Simulation summary

According to BEEF-vdW, LaFBr₂ (space group P6₃/mmc) (+1.5% uniaxial strain along [11-20]) has a total energy per atom referenced to zero strain of 1.077 meV per atom and a uniaxial stress (+ tensile, − compressive) of 0.840 GPa.
At the DFT-PBEsol level, B₄PAs₂Sb (space group Pmm2) (-0.5% biaxial strain in the (100) plane) shows a total energy per atom referenced to zero strain of 0.799 meV per atom and a direction-averaged in-plane stress σip (positive for tension) of -1.760 GPa.
According to DFT (r2SCAN), 4H-ZnS (space group P6₃mc) (-0.8% uniaxial strain along [0001]) has a total energy per atom referenced to zero strain of 0.566 meV per atom and a uniaxial stress (+ tensile, − compressive) of -1.083 GPa.
At the PET-MAD-S 1.6 (machine-learned potential) level, TiRuAl2 (space group F-43m) (+1.2% biaxial strain in the (001) plane) shows a total energy per atom referenced to zero strain of 1.598 meV per atom and a direction-averaged in-plane stress σip (positive for tension) of 1.564 GPa.
At the DFT (LDA) level, CuBC₄N₄ (space group P4̄3m) (-1.2% biaxial strain in the (111) plane) shows a total energy per atom referenced to zero strain of 0.738 meV per atom and a direction-averaged in-plane stress σip (positive for tension) of -0.448 GPa.
According to DFT-PBEsol, Cd₂HfO₄ (space group C2/m) (+2.25% biaxial strain in the (001) plane) has a total energy per atom referenced to zero strain of 5.284 meV per atom and a direction-averaged in-plane stress σip (positive for tension) of 2.643 GPa.
At the DFT-PBEsol level, MgSiO₃ post-perovskite (+3.38% shear strain between [010] and [100]) shows a total energy per atom referenced to zero strain of 2.205 meV per atom and a shear stress of 2.545 GPa.
According to WC, Sr₂AsBr (space group R3̄m) (+3.6% biaxial strain in the (0001) plane) has a total energy per atom referenced to zero strain of 15.13 meV per atom and a direction-averaged in-plane stress σip (positive for tension) of 2.004 GPa.
According to rev-vdW-DF2, SnO (space group Pmn2₁) (+1.2% shear strain between [100] and [001]) (remark: doubtful: it relaxed to a cell whose proportions differ from the given one's by over 8%) has a total energy per atom referenced to zero strain of 0.167 meV per atom and a shear stress of 0.230 GPa.
According to DFT-PBEsol, In₃AlPAs₃ (space group R3m) (+3% uniaxial strain along [1-100], other dimensions held) has a total energy per atom referenced to zero strain of 7.666 meV per atom and a uniaxial stress (+ tensile, − compressive) of 3.074 GPa.
According to MACE-MPA-0 (machine-learned potential), SrPdH₆ (space group R3̄m) (-2.25% uniaxial strain along [0001], other dimensions held) has a total energy per atom referenced to zero strain of 0.916 meV per atom and a uniaxial stress (+ tensile, − compressive) of -1.276 GPa.
According to PET-OMAD-S (machine-learned potential), ScAlN₂ (space group P3m1) (-2.4% biaxial strain in the (0001) plane, other dimensions held) has a total energy per atom referenced to zero strain of 17.42 meV per atom and a direction-averaged in-plane stress σip (positive for tension) of -9.996 GPa.
According to hybrid DFT (HSE06), In₂NP (space group P3m1) (-1.5% biaxial strain in the (0001) plane) has a total energy per atom referenced to zero strain of 4.780 meV per atom and a direction-averaged in-plane stress σip (positive for tension) of -2.551 GPa.
According to MACE-MPA-0 (machine-learned potential), Li4Se3S (space group P3m1) (+3.6% shear strain between [0001] and [11-20]) has a total energy per atom referenced to zero strain of 0.206 meV per atom and a shear stress of -0.105 GPa.
At the DFT-PBEsol level, WSe3 (space group Pm-3m) (+0.8% biaxial strain in the (001) plane) (remark: doubtful) shows a total energy per atom referenced to zero strain of 1.606 meV per atom.
At the rVV10 level, Sn₃O₄ (space group P2₁/c) (+2% uniaxial strain along [001]) shows a total energy per atom referenced to zero strain of 1.484 meV per atom and a uniaxial stress (+ tensile, − compressive) of 1.421 GPa.
At the DFT-PBEsol level, WO₃ (space group P2₁/c) (+1.2% shear strain between [001] and [010]) shows a total energy per atom referenced to zero strain of 0.145 meV per atom and a shear stress of 0.534 GPa.
At the DFT (r2SCAN) level, zinc blende ZnO (+1.12% shear strain between [001] and [110]) shows a total energy per atom referenced to zero strain of 0.334 meV per atom and a shear stress of 0.800 GPa.
According to PET-OMat-S (machine-learned potential), CoAu₂CuSn₂ (space group Immm) (+1.5% uniaxial strain along [100]) (remark: not the ground state) has a total energy per atom referenced to zero strain of 0.756 meV per atom and a uniaxial stress (+ tensile, − compressive) of 0.881 GPa.
At the DFT (LDA) level, Zn₂SnSiN₄ (space group I4̄) (-2% biaxial strain in the (001) plane) shows a total energy per atom referenced to zero strain of 7.050 meV per atom and a direction-averaged in-plane stress σip (positive for tension) of -5.083 GPa.
According to PET-OMat-S (machine-learned potential), CsCo₂P₂ (space group I4/mmm) (+0.8% uniaxial strain along [001]) has a total energy per atom referenced to zero strain of 0.216 meV per atom and a uniaxial stress (+ tensile, − compressive) of 0.412 GPa.
According to PET-MAD-S 1.6 (machine-learned potential), In4P3As (space group P3m1) (+2.4% uniaxial strain along [0001], other dimensions held) has a total energy per atom referenced to zero strain of 5.572 meV per atom and a uniaxial stress (+ tensile, − compressive) of 2.822 GPa.
At the MACE-MPA-0 (machine-learned potential) level, Na₃TeF (space group Pm3̄m) (-0.8% biaxial strain in the (001) plane) shows a total energy per atom referenced to zero strain of 0.683 meV per atom and a direction-averaged in-plane stress σip (positive for tension) of -0.649 GPa.
At the DFT (r2SCAN) level, Ba₂SrPbSe₄ (space group P2/m) (+2.25% biaxial strain in the (001) plane, other dimensions held) shows a total energy per atom referenced to zero strain of 9.726 meV per atom and a direction-averaged in-plane stress σip (positive for tension) of 1.982 GPa.